{"formula": "Eu2ZnAl7", "sg": "P4mm, No. 99", "xc": "DFT (r2SCAN)", "Eu 5d electron count per atom (filled states)": 1.9, "band center ε_5d − E_F of occupied Eu states [eV]": -2.79, "Eu 4f electron count per atom (filled states)": 6.8, "band center ε_4f − E_F of occupied Eu states [eV]": -0.49, "Zn 3d electron count per atom (filled states)": 9.9, "band center ε_3d − E_F of occupied Zn states [eV]": -7.85}
{"formula": "Ti3Au2Al", "sg": "P4/mmm, No. 123", "xc": "DFT (r2SCAN)", "Ti 3d electron count per atom (filled states)": 2.9, "band center ε_3d − E_F of occupied Ti states [eV]": -1.67, "Au 5d electron count per atom (filled states)": 9.6, "band center ε_5d − E_F of occupied Au states [eV]": -5.28, "Al 3p electron count per atom (filled states)": 2.5, "band center ε_3p − E_F of occupied Al states [eV]": -3.01}
{"formula": "NiSnSe", "sg": "Pca21", "xc": "DFT (r2SCAN)", "Se 4p electron count per atom (filled states)": 4.5, "band center ε_4p − E_F of occupied Se states [eV]": -3.65}
{"formula": "Zr4CoP", "sg": "P4/mcc, No. 124", "xc": "DFT (r2SCAN)", "Zr 4d electron count per atom (filled states)": 3.1, "band center ε_4d − E_F of occupied Zr states [eV]": -1.68, "Co 3d electron count per atom (filled states)": 7.9, "band center ε_3d − E_F of occupied Co states [eV]": -1.84, "P 3p electron count per atom (filled states)": 3.7, "band center ε_3p − E_F of occupied P states [eV]": -4.12}